DFT results

Ca2Ag3Zn2 (#12) | r2SCAN meta-GGA | shear elastic modulus 23.0 GPa | E-modulus 60.8 GPa | lateral contraction ratio ν 0.32 | ρ 6.04 g/cm³ | bulk modulus under hydrostatic loading 54.3 GPa | elastic anisotropy index Aᵁ 1.1